First-principles data

Calculations on cleavage through a sheet of Pd on Cu sites in the (111) plane of Cu (space group Fm-3m) (4.52 Pd per nm² or 1 per 4 primitive cells of the plane, neutral cell, cut between atomic planes 2.06 Å apart) with PBEsol on rescaled r2SCAN geometries (remark: the same calculation in r2SCAN missed its lab check) yield an E_seg per Pd atom (bulk → relaxed cleavage surface, negative values weaken cohesion) of -0.09 eV and a relative change in relaxed W_sep vs. the pure crystal of -2.1 %. Calculations on cleavage through a sheet of Pd on Al sites in the (111) plane of Al (space group Fm-3m) (3.63 Pd per nm² or 1 per 4 primitive cells of the plane, neutral cell, cut between atomic planes 2.30 Å apart) with r2SCAN+rVV10 on r2SCAN geometries (remark: the same calculation in r2SCAN missed its lab check) yield an E_seg per Pd atom (bulk → relaxed cleavage surface, negative values weaken cohesion) of -0.05 eV and a relative change in relaxed W_sep vs. the pure crystal of -1.3 %. Calculations on (110) cleavage with Pd replacing Fe atoms at the fracture plane in iron (space group No. 229) (4.55 Pd per nm² or 1 per 4 primitive cells of the plane, neutral cell, cut between atomic planes 1.97 Å apart) with r2SCAN+rVV10 on rescaled PBEsol geometries (remark: the same calculation in PBEsol missed its lab check) yield an E_seg per Pd atom (bulk → relaxed cleavage surface, negative values weaken cohesion) of -0.66 eV and a relative change in relaxed W_sep vs. the pure crystal of -7.9 %.